DFT results

Co4Ir2VTa3 (#38) / PBEsol / electronic density of states near the Fermi level (within about 0.4 eV) 0.881 states/eV per atom / Ta2IrCo2–V2IrCo2 mixing energy (P4/mbm endmembers as reference) 15.33 meV atom⁻¹
Mo3Nb2S7Se3 (#8), neutral antisite S on the Mo sublattice (S_Mo) (next to 4 S and 2 Se), 45-site supercell / optB88-vdW / electronic density of states near the Fermi level (within about 0.4 eV) 0.378 states/eV per atom
Al3Ag4MgCa2 (#115), substitutional Ga on the Mg site (Ga_Mg), site fraction 1/4 / r2SCAN+rVV10 / electronic density of states near the Fermi level (within about 0.4 eV) 0.481 states/eV per atom
Si6CSn4Ge (#1), substitutional As on the Sn site (As_Sn) (site 2 of 4), site fraction 1/12 / r2SCAN+D3(BJ)-ATM / electronic density of states near the Fermi level (within about 0.4 eV) 0.132 states/eV per atom
Nb3Mo13 (Amm2) / OFR2 / electronic density of states near the Fermi level (within about 0.4 eV) 0.552 states/eV per atom
L21 Fe2MnSi, substitutional Ag on the Si site (Ag_Si), site fraction 1/8 / HSE06 / electronic density of states near the Fermi level (within about 0.4 eV) 0.450 states/eV per atom / electron spin polarization in an energy window around E_F -39.25 % / total spin moment m_s of the cell 54.33 μ_B / largest on-site spin moment 3.053 μ_B
W2Re3S6Se4 (Cm) / vdW-DF3-opt1 / electronic density of states near the Fermi level (within about 0.4 eV) 0.356 states/eV per atom
AuBa2Si (#160), neutral vacant Ba site (Va_Ba) (site 2 of 2), 28-site supercell / HSEsol / electronic density of states near the Fermi level (within about 0.4 eV) 0.528 states/eV per atom
TaPtCuZn (F-43m), Ni substituting for Pt, 1 in 8 / r2SCAN / electronic density of states near the Fermi level (within about 0.4 eV) 0.374 states/eV per atom
Ga6Ni4Ba (#187), neutral vacant Ga site (Va_Ga) (12-fold site), 33-site supercell / AM05 / electronic density of states near the Fermi level (within about 0.4 eV) 0.495 states/eV per atom
In3AgAu3Pd2 (#189), neutral antisite Ag on the In sublattice (Ag_In), 27-site supercell / r2SCAN / electronic density of states near the Fermi level (within about 0.4 eV) 0.327 states/eV per atom
Ni3PtCo3Fe (#166) / r2SCAN / electronic density of states near the Fermi level (within about 0.4 eV) 0.850 states/eV per atom / electron spin polarization in an energy window around E_F -68.95 % / largest on-site spin moment 3.071 μ_B
CaPtSb (Pnma), As substituting for Sb, 25% As / HSE06 / electronic density of states near the Fermi level (within about 0.4 eV) 0.335 states/eV per atom
Al8CuMoTa (#8), neutral antisite Cu on the Al sublattice (Cu_Al) (next to 8 Al, 1 Mo and 3 Ta), 33-site supercell / PBEsol / electronic density of states near the Fermi level (within about 0.4 eV) 0.287 states/eV per atom
Y4PtGa12 (Im-3m), Sn substituting for Ga (12-fold site), 1 in 24 / BEEF-vdW (remark: doubtful) / electronic density of states near the Fermi level (within about 0.4 eV) 0.305 states/eV per atom
CdSn6ZnO8 (Pm), neutral Sn vacancy (site 6 of 6), 32-atom cell / r2SCAN / electronic density of states near the Fermi level (within about 0.4 eV) 0.128 states/eV per atom
Ga2Os2LaC (#123) / PBEsol / electronic density of states near the Fermi level (within about 0.4 eV) 0.478 states/eV per atom
Nb2Cr3Al (R-3m), neutral Nb-on-Cr antisite, 24-atom cell / r2SCAN / electronic density of states near the Fermi level (within about 0.4 eV) 0.597 states/eV per atom
GaZn3Y4 (#166), neutral vacant Zn site (Va_Zn) (14-fold site), 32-site supercell / r2SCAN / electronic density of states near the Fermi level (within about 0.4 eV) 0.707 states/eV per atom
NbHf4TiC6 (#156) / r2SCAN+SOC / electronic density of states near the Fermi level (within about 0.4 eV) 0.190 states/eV per atom
OsPbO3 (#141), neutral Os interstitial (Os_i), 40-site supercell / BEEF-vdW / electronic density of states near the Fermi level (within about 0.4 eV) 0.547 states/eV per atom
Th3P4-type Pa3As4, substitutional P on the As site (P_As), site fraction 1/16 / r2SCAN+D4+SOC / electronic density of states near the Fermi level (within about 0.4 eV) 1.765 states/eV per atom
InY4Se3 (#139) / r2SCAN+D3(BJ) / electronic density of states near the Fermi level (within about 0.4 eV) 0.275 states/eV per atom
RuMgAs (#62), neutral vacant Ru site (Va_Ru), 24-site supercell / r2SCAN / electronic density of states near the Fermi level (within about 0.4 eV) 0.411 states/eV per atom